Simulation summary

formula; space group; functional; bulk modulus B [GPa]
Ba6SnSiO10; I-42m; rigid-ion Morse (force field); 57
trigonal ordered SnS1.25Se0.75; P3m1; MACE-MPA-0+D3(BJ) (machine-learned potential); 34